DFT results

Within mBEEF, hexagonal MoW2TaP4 (P-6m2, hexagonal) is found to have a density of states within about 0.2 eV of the Fermi level of 0.389 states/eV per atom.
Within PBEsol+D3, monoclinic ordered GeS0.5Te1.5 (Cm, monoclinic) is found to have a density of states within about 0.2 eV of the Fermi level of 0.169 states/eV per atom.
tetragonal Al3PdIr2 (P4/mmm, tetragonal) (at the lattice parameters of Ir2PdGa3) was studied in DFT-PBEsol, where its density of states within about 0.2 eV of the Fermi level equals 0.191 states/eV per atom, its Drude plasma energy (mean over directions) equals 5.449 eV, its Drude plasma energy (in the basal plane) equals 4.944 eV, its Drude plasma energy (along c) equals 6.341 eV, its resistivity times mean free path, ρλ (mean over directions) equals 15.95 10⁻¹⁶ Ω m² and its resistivity times mean free path, ρλ (in the basal plane) equals 18.63 10⁻¹⁶ Ω m².
Within WC, Mg6IrAg2 (P-3m1) is found to have a density of states within about 0.2 eV of the Fermi level of 0.376 states/eV per atom.
Within AM05, orthorhombic GaInNSb (Pmn21, orthorhombic) is found to have a density of states within about 0.2 eV of the Fermi level of 0.269 states/eV per atom.
hexagonal ordered LaNiGe0.5Si0.5 (P-6m2, hexagonal) was studied in MGGAC, where its density of states within about 0.2 eV of the Fermi level equals 0.930 states/eV per atom.
VN2S6 (R3) (+0.75% biaxial strain in the (0001) plane) was studied in HISS, where its density of states within about 0.2 eV of the Fermi level equals 0.322 states/eV per atom.
orthorhombic IrNbTa2 (Ama2, orthorhombic) was studied in DFT (r2SCAN), where its density of states within about 0.2 eV of the Fermi level equals 0.444 states/eV per atom.
cubic AlW6Si (Pm-3, cubic) was studied in DFT (r2SCAN), where its density of states within about 0.2 eV of the Fermi level equals 0.422 states/eV per atom.
rhombohedral Sn2Ni3Cu2 (R-3m, rhombohedral) (at the lattice parameters of Au2Ni3Sn2) was studied in r2SCAN+rVV10, where its density of states within about 0.2 eV of the Fermi level equals 0.491 states/eV per atom.
cubic In2LiIr (Fm-3m, cubic) (at the lattice parameters of IrRhIn2) was studied in hybrid DFT (HSE06), where its density of states within about 0.2 eV of the Fermi level equals 0.297 states/eV per atom and its mean Fermi velocity equals 11.06 10⁵ m/s.
SrPt4Ag (F-43m) (on the lattice of CaPt4Ag) was studied in hybrid DFT (HSE06), where its density of states within about 0.2 eV of the Fermi level equals 0.422 states/eV per atom.
Within hybrid DFT (HSE06), tetragonal Al3Ru4W (I4/mmm, tetragonal) (uniaxial strain ∥ [100]: -0.75%) is found to have a density of states within about 0.2 eV of the Fermi level of 0.202 states/eV per atom and a uniaxial stress, positive in tension of -2.897 GPa.
Within DFT-PBEsol, tetragonal Al2GaZnIn (I4mm, tetragonal) is found to have a density of states within about 0.2 eV of the Fermi level of 0.363 states/eV per atom, a Drude plasma energy (mean over directions) of 7.491 eV, a Drude plasma energy (in the basal plane) of 8.057 eV, a Drude plasma energy (along c) of 6.206 eV, a resistivity times mean free path, ρλ (mean over directions) of 10.28 10⁻¹⁶ Ω m² and a resistivity times mean free path, ρλ (in the basal plane) of 9.218 10⁻¹⁶ Ω m².
NiAs-type AlAs (P63/mmc) was studied in DFT (LDA), where its density of states within about 0.2 eV of the Fermi level equals 0.196 states/eV per atom and its mean Fermi velocity equals 6.903 10⁵ m/s.
tetragonal Cu2ScAlO2Te2 (P4mm, tetragonal) was studied in DFT (r2SCAN), where its density of states within about 0.2 eV of the Fermi level equals 0.229 states/eV per atom.
Within r2SCAN+D3(BJ), Y2CuZnAs2O2 (P-4m2) (+1.6% biaxial strain in the (110) plane) is found to have a density of states within about 0.2 eV of the Fermi level of 0.176 states/eV per atom, an energy relative to the unstrained cell of 4.163 meV/atom and a mean in-plane stress, positive in tension of 2.451 GPa.
PdAlF6 (C2/m) was studied in hybrid DFT (HSE06), where its density of states within about 0.2 eV of the Fermi level equals 0.614 states/eV per atom.
Within hybrid DFT (HSE06), tetragonal Ru2LaSi2B (P4/mmm, tetragonal) is found to have a density of states within about 0.2 eV of the Fermi level of 0.298 states/eV per atom, a shear modulus (Hill average) of 118.8 GPa, a Young's modulus (Hill average) of 292.2 GPa, an elastic constant C11 of 402.0 GPa, an elastic constant C12 of 129.9 GPa and an elastic constant C13 of 68.52 GPa.
Within DFT (LDA), orthorhombic Pb2Y (Cmcm, orthorhombic) (-0.75% (100) biaxial strain) is found to have a density of states within about 0.2 eV of the Fermi level of 0.511 states/eV per atom.
tetragonal Ga2Ti2La (I4/mmm, tetragonal) (at the lattice parameters of LaSc2Ga2) was studied in PBEsol+SOC, where its density of states within about 0.2 eV of the Fermi level equals 1.080 states/eV per atom, its largest spin moment on one atom equals 0.703 μB and its largest orbital moment on one atom, in size equals 0.019 μB.
Within vdW-DF-cx, rhombohedral PdRh3Ca2 (R-3m, rhombohedral) is found to have a density of states within about 0.2 eV of the Fermi level of 0.898 states/eV per atom.
Within hybrid DFT (HSE06), hexagonal Al3CuSc3Ge2 (P-62m, hexagonal) (remark: doubtful) is found to have a density of states within about 0.2 eV of the Fermi level of 0.389 states/eV per atom.
Within DFT (r2SCAN), Hf3VC4 (I4/mmm) (on the lattice of Hf3TaC4) is found to have a density of states within about 0.2 eV of the Fermi level of 0.350 states/eV per atom.
Within hybrid DFT (HSE06), tetragonal Al2ZnCu4Zr (P4/mmm, tetragonal) is found to have a density of states within about 0.2 eV of the Fermi level of 0.257 states/eV per atom.
orthorhombic InHf2B2 (Cmmm, orthorhombic) was studied in DFT (r2SCAN), where its density of states within about 0.2 eV of the Fermi level equals 0.297 states/eV per atom, its Drude plasma energy (mean over directions) equals 4.428 eV and its resistivity times mean free path, ρλ (mean over directions) equals 16.29 10⁻¹⁶ Ω m².
Within DFT-PBEsol, MgYZn2Al (I-4m2) is found to have a density of states within about 0.2 eV of the Fermi level of 0.464 states/eV per atom, a shear modulus (Hill average) of 39.39 GPa, a Young's modulus (Hill average) of 100.2 GPa, an elastic constant C11 of 111.0 GPa, an elastic constant C12 of 50.94 GPa and an elastic constant C13 of 55.03 GPa.
Within MVS, trigonal In2Cu2Co (P3m1, trigonal) is found to have a density of states within about 0.2 eV of the Fermi level of 0.702 states/eV per atom and a spin polarisation near the Fermi level of -56.03 %.
orthorhombic PbAg2SrGe (Imm2, orthorhombic) was studied in hybrid DFT (HSE06), where its density of states within about 0.2 eV of the Fermi level equals 0.271 states/eV per atom, its shear modulus (Hill average) equals 27.20 GPa, its Young's modulus (Hill average) equals 69.23 GPa, its Poisson's ratio (Hill average) equals 0.273, its longitudinal speed of sound in a polycrystal equals 3.330 km/s and its transverse speed of sound in a polycrystal equals 1.862 km/s.
tetragonal Cu5SbTe2 (I4/mmm, tetragonal) was studied in SOGGA, where its density of states within about 0.2 eV of the Fermi level equals 0.402 states/eV per atom.
BaSrPt2Ge6 (Amm2) was studied in rev-vdW-DF2, where its density of states within about 0.2 eV of the Fermi level equals 0.328 states/eV per atom.
Within hybrid DFT (HSE06), rhombohedral SnYLaSe (R3m, rhombohedral) is found to have a density of states within about 0.2 eV of the Fermi level of 0.246 states/eV per atom and a mean Fermi velocity of 5.041 10⁵ m/s.